Calculated properties

We ran r2SCAN on Ge on Si's site next to a vacancy of C in 4H-SiC (P63mc) (on the hexagonal site of Si and the quasi-cubic site of C, net spin 0 μB at charge 0 and 1 μB at charge -1, in a metastable form at charge -1) and found that its mass-weighted displacement ΔQ between the charge states (0/-1) is 1.86 amu^½ Å and its largest displacement of an atom between the charge states (0/-1) is 0.13 Å.